According to r2SCAN+rVV10, Na adatom on freestanding perfect graphene, biaxially stretched by 2% (as adsorbed) (remark: the spin state depends on the k-mesh) has a Na magnetic moment (Hirshfeld) of 0.00 μ_B and a total magnetic moment of 0.0 μ_B.